First-principles data

PBEsol gives a (10-10)-oriented trigonal HfNb2C3 surface in P-3m1 (8.3-Å-thick slab) an electronic density of states near the Fermi level (within about 0.2 eV) of 0.377 states/eV per atom.
PBEsol+SOC predicts that the (0001) surface of GdCd3 in P63/mmc (4.9 Å film) has an electronic density of states near the Fermi level (within about 0.2 eV) of 1.714 states/eV per atom, a largest atomic spin magnetic moment of 6.838 μ_B and a largest orbital moment magnitude on any atom of 0.209 μ_B.
PBEsol predicts that a (010)-oriented orthorhombic TiAl2 surface in Pmmn (3.7-Å-thick slab) has an electronic density of states near the Fermi level (within about 0.2 eV) of 1.230 states/eV per atom.
vdW-DF2 predicts that a (101)-oriented tetragonal Ti3ZnAl2 surface in P4/mmm (10.8-Å-thick slab) has an electronic density of states near the Fermi level (within about 0.2 eV) of 1.071 states/eV per atom.
PBEsol predicts that a (110)-oriented tetragonal Sc3RuPt2 surface in P4/mmm (4.6-Å-thick slab) (remark: doubtful) has an electronic density of states near the Fermi level (within about 0.2 eV) of 0.681 states/eV per atom.
HSE06 predicts that tetragonal CuSnSb2 in I-42d has an electronic density of states near the Fermi level (within about 0.2 eV) of 0.466 states/eV per atom.
HSE06 predicts that the (110) surface of LaPdIn4 in Cmcm (4.4 Å film) has an electronic density of states near the Fermi level (within about 0.2 eV) of 0.549 states/eV per atom.
HSE06 predicts that the (10-10) surface of PdF3 in P321 (10.9 Å film) has an electronic density of states near the Fermi level (within about 0.2 eV) of 0.228 states/eV per atom.
PBEsol predicts that the (110) surface of MgGa5 in C2/m (11.0 Å film) (remark: doubtful) has an electronic density of states near the Fermi level (within about 0.2 eV) of 0.369 states/eV per atom.
vdW-DF3-opt1 predicts that a (100)-oriented tetragonal RhCu3 surface in I4/mmm (3.7-Å-thick slab) has an electronic density of states near the Fermi level (within about 0.2 eV) of 0.857 states/eV per atom.
r²SCAN+rVV10 gives a (110)-oriented tetragonal IrRhCoAl3 surface in P4mm (6.2-Å-thick slab) an electronic density of states near the Fermi level (within about 0.2 eV) of 0.441 states/eV per atom, a spin polarisation in the vicinity of the Fermi level of -9.84 % and a largest atomic spin magnetic moment of 1.143 μ_B.
SOGGA predicts that a (110) film of Ni2AgSi (about 8 Å thick (on the ordered crystal's own axes), with Cu for the outermost Ag) has an electronic density of states near the Fermi level (within about 0.2 eV) of 0.461 states/eV per atom.